According to r²SCAN+rVV10, the (110) surface of In2GeSe4 in C2/m (ending in half a plane of Ge over Se) has an isotropic part of the surface stress tensor (positive for tension) of 0.1 N/m.
According to r2SCAN, the (010) surface of orthorhombic CaFeOSe in Cmc2₁ (Ca-terminated, with Se beneath, from the bulk band edges) has an ionization potential (IP) of 3.41 eV.
According to DD-RSH-CAM, Se vacancy in Janus SnSeS in P3m1 (remark: further charges may be stable) has a (2+/+) charge transition level above the VBM of 1.18 eV, a (2+/+) charge transition level below the CBM of 0.69 eV, a (+/0) charge transition level above the VBM of 1.25 eV and a (+/0) charge transition level below the CBM of 0.62 eV.
At the HSE06 level, the (010) surface of orthorhombic Gd₂Ti₂O₇ in Cmc2₁ (O-terminated, with Gd beneath, from the bulk band edges) shows a CBM depth below vacuum of 2.83 eV.
At the HSE06 level, the (100) surface of Bi2Al4O9 in Pbam (ending in Bi over AlO2, from the bulk band edges) shows a CBM depth below vacuum of 1.52 eV.
At the r2SCAN level, the (0001) surface of trigonal Zr₆CO in P3̄1c (terminated by a half layer of O, with 3 Zr beneath) shows a surface energy σ of 1.76 J/m2.
According to r²SCAN with HSE06 band edges, V_Ti in orthorhombic Ba₄PtTi₂O₁₀ in Cmce (in the growth that favours it most) (remark: further charges may be stable) has a formation energy (EF = Eg/2) of 1.79 eV.
According to HSE06, Zr_Sc in monoclinic Rb₂YScTe₄ in P2/m has a (+/0) charge transition level above the VBM of 1.16 eV and a (+/0) charge transition level below the CBM of 0.60 eV.